First-principles data

Calculations on Cs$_{\mathrm{K}}$ in hieratite (K$_{2}$SiF$_{6}$) (1 of 8 replaced) with LDA yield a substitution energy of 0.24 eV. With PBE, we obtain for a neutral Cu interstitial in InAl2Sb3 in P3m1 (24-atom cell) a largest shift of a host atom of 0.194 Å. With r2SCAN, we obtain for Cu4 Na1 Sb2(11$\bar{2}$0) in R$\bar{3}$m, rhombohedral (6.4-Å-thick slab) a density of states within about 0.2 eV of the Fermi level of 0.338 states/eV per atom. Calculations on v$_{\mathrm{Cd}}^{0}$ (site 3 of 5) in Cd5 Se1 Te4 in Cm, monoclinic (supercell size: 30 atoms) with r2SCAN yield a mean outward shift of the defect site's first shell of neighbours of -0.045 Å and a largest shift of a host atom of 0.297 Å.